At the PBEsol level, GeSi13 (space group R3m) shows a lattice constant a of 3.855 Å and a lattice constant c of 66.03 Å.
At the r2SCAN+D3(BJ) level, the Mg_{In} defect in InSiTe₃ (space group P3̄1m) (25% Mg-doped) shows a lattice constant a of 7.014 Å, a lattice constant c of 7.236 Å, a mean distance from the doped site to its 6 nearest neighbours of 2.986 Å and a change in volume per atom of -1.441 %.
According to r2SCAN, the Hf_{Ti} defect (14-fold site) in Ti₄Ru₅Al (space group P4/mmm) (25% Hf-doped) has a lattice constant a of 3.093 Å, a lattice constant c of 15.37 Å, a mean distance from the doped site to its 14 nearest neighbours of 2.901 Å and a change in volume per atom of 3.536 %.
At the r2SCAN+rVV10 level, Ag substituting for Sn (3-fold site) in Sn3O4 (space group P21/c) (1 in 12) shows a lattice constant a of 7.656 Å, a lattice constant b of 4.763 Å, a lattice constant c of 5.856 Å, a mean distance from the doped site to its 3 nearest neighbours of 2.327 Å and a change in volume per atom of -5.618 %.
According to r2SCAN, the Ta_{Nb} defect in Hf₃NbMo₂N₆ (space group R3) (1 in every 4 substituted) has a lattice constant a of 5.158 Å, a lattice constant c of 17.33 Å, a mean distance from the doped site to its 6 nearest neighbours of 2.211 Å and a change in volume per atom of -0.033 %.
At the r2SCAN level, the Os_{Ru} defect in RuSn₂ (space group I4/mcm) (12.5% Os-doped) shows a lattice constant a of 6.384 Å, a lattice constant c of 5.771 Å, a mean distance from the doped site to its 10 nearest neighbours of 2.812 Å and a change in volume per atom of 0.166 %.
According to r2SCAN, the Zr_{Ti} defect in TiPtSi (space group Pnma) (1 in every 8 substituted) has a lattice constant a of 6.393 Å, a lattice constant b of 3.808 Å, a lattice constant c of 7.374 Å, a mean distance from the doped site to its 15 nearest neighbours of 2.986 Å and a change in volume per atom of 1.424 %.
At the r2SCAN level, ScCr₂AlS₆ (space group R3) shows a lattice constant a of 6.132 Å and a lattice constant c of 16.69 Å.
According to r2SCAN, the H_{O} defect (next to 2 La and 2 Sr) in SrLa₂O₄ (space group Cmcm) (1 in every 16 substituted) has a lattice constant a of 3.528 Å, a lattice constant b of 11.95 Å, a lattice constant c of 11.50 Å, a mean distance from the doped site to its 4 nearest neighbours of 2.516 Å and a change in volume per atom of -0.291 %.
At the r2SCAN level, Na substituting for Al in chalcopyrite AgAlSe2 (space group I-42d) (1 in 8) shows a lattice constant a of 5.958 Å, a lattice constant c of 11.32 Å, a mean distance from the doped site to its 4 nearest neighbours of 2.726 Å and a change in volume per atom of 2.045 %.
According to r2SCAN, HgSe (space group P42/mnm) has a lattice constant a of 7.553 Å and a lattice constant c of 4.370 Å.
According to r2SCAN, Ni substituting for Co in Co8PdS8 (space group I4/mmm) (1 in 16) has a lattice constant a of 7.009 Å, a lattice constant c of 9.919 Å, a mean distance from the doped site to its 4 nearest neighbours of 2.190 Å and a change in volume per atom of 0.393 %.